Task: estimate the r2SCAN+rVV10 result for Pt2ZrS4Se2 in Cm (remark: doubtful: the cells may differ in a second way, such as a distortion that only some of them made, so their differences needn't come from the stated change).
Answer: electron band mass 0.75 m_e

Q: What does HSE give for Mg2PdO4 in Cmmm?
A: The electron band mass is 0.71 m_e.

Q: What does r²SCAN give for Mg2CdZnSe4 in P-4m2?
A: The electron band mass is 0.17 m_e.

Q: What does GGA-PBEsol give for CsAgH2I4 in I422?
A: The electron band mass is 0.20 m_e.

Q: What does r²SCAN give for Ag2SrGeS2Se2 in C2?
A: The electron band mass is 0.24 m_e.

Task: estimate the r2SCAN-L result for AlCsS2 in C2/c.
Answer: electron band mass 0.35 m_e

Task: estimate the GGA-PBEsol result for Sr9P5N in Cm.
Answer: electron band mass 0.26 m_e

Q: What does r²SCAN give for Sc4In3N7 in R3m?
A: The electron band mass is 0.57 m_e.

Task: estimate the LAK result for Mg2BaH6 in P4/mmm.
Answer: electron band mass 0.40 m_e

Task: estimate the GGA-PBEsol result for Zn3WN4 in I-42m (remark: doubtful).
Answer: electron band mass 0.65 m_e

Task: estimate the r²SCAN result for Au3LiNa2C6 in R32.
Answer: electron band mass 0.30 m_e

Task: estimate the r2SCAN+D4 result for Rb3SeO4H in P-43m.
Answer: electron band mass 0.89 m_e

Task: estimate the r²SCAN result for AlIn4AuTe8 in P-42m.
Answer: electron band mass 0.12 m_e

Task: estimate the MS-B86bl result for BiTeSe in C2/m (remark: doubtful: the gap is so narrow that the bands may be inverted).
Answer: electron band mass 0.17 m_e

Task: estimate the r²SCAN result for LaBN2 in R-3m.
Answer: electron band mass 0.49 m_e

Task: estimate the MS-PBEl result for LiBaSrCuO4 in Pmmm (remark: doubtful).
Answer: electron band mass 1.39 m_e

Task: estimate the GGA-PBEsol result for CaKAs in P4/nmm.
Answer: electron band mass 0.24 m_e

Q: What does GGA-PBEsol give for AlInCu2S4 in I-42m?
A: The electron band mass is 0.13 m_e.

Task: estimate the TASK result for Ag2Y2TeSe3 in Cm.
Answer: electron band mass 0.41 m_e

Q: What does rev-vdW-DF2 give for Hf3S4Se2 in P3m1?
A: The electron band mass is 0.60 m_e.

Q: What does r2SCAN+D3(BJ) give for SnIn2SrO6 in R-3?
A: The electron band mass is 0.34 m_e.

Q: What does HSE06+D3(BJ) give for HfOHI in R-3m?
A: The electron band mass is 0.69 m_e.

Task: estimate the AM05 result for Ga2MgO4 in Cmcm.
Answer: electron band mass 0.26 m_e

Task: estimate the r²SCAN result for MgGa4O7 in C2/c.
Answer: electron band mass 0.33 m_e

Task: estimate the GGA-PBEsol result for Mg2CaSb2 in P-3m1.
Answer: electron band mass 0.29 m_e

Q: What does optB88-vdW give for KRb3Br4F4 in Amm2?
A: The electron band mass is 1.16 m_e.

Task: estimate the DFT-LDA result for Sn3TiS4Se4 in P3m1 (remark: doubtful: the gap is so narrow that the bands may be inverted).
Answer: electron band mass 0.98 m_e

Task: estimate the r²SCAN result for CaAu2SiS4 in Pmn21.
Answer: electron band mass 0.88 m_e

Task: estimate the DFT-LDA result for LuTeH in P-6m2 (remark: doubtful).
Answer: electron band mass 0.25 m_e

Q: What does HSE give for ZrCaO3 in R-3?
A: The electron band mass is 1.90 m_e.

Q: What does GGA-PBEsol give for SrGeSO6 in P312?
A: The electron band mass is 0.50 m_e.

Task: estimate the r2SCAN-L result for Al5P2As3 in I-4m2 (remark: doubtful).
Answer: electron band mass 0.35 m_e